crystal  space group  case  method  result
ruthenium telluride (RuTe2)  #205  temperature: 600, bands: hse06, carriers: holes, doping: 21  AMSET (r2SCAN's bands fitted to HSE06's, with spin-orbit coupling)  Seebeck coefficient calculated with AMSET at 600 K and a hole concentration of 10²¹ cm⁻³ 145 uV/K
ZnGaAlGeN4  #82  temperature: 600, bands: hse06, carriers: holes, doping: 21  AMSET (r2SCAN's bands fitted to HSE06's, with spin-orbit coupling)  Seebeck coefficient calculated with AMSET at 600 K and a hole concentration of 10²¹ cm⁻³ 173 uV/K; (S²σ)_max for hole doping (AMSET, T = 600 K) 64.0 μW/(cm K²); maximum p-type power factor along the best axis at 600 K from AMSET 67.4 μW/(cm K²); p-type power factor anisotropy at 600 K (AMSET, best-axis peak over worst-axis value at the same doping) 1.2; figure of merit zT at 600 K and optimal hole doping, using an assumed value of κl 1.55